Task: estimate the HSE06, on the structure from r2SCAN, of the electrons alone, at long wavelengths result for La$_{2}$Ti$_{4}$O$_{11}$ in No. 159.
Answer: birefringence at the HSE06 level 0.067 and n$_{HSE06}$ 2.360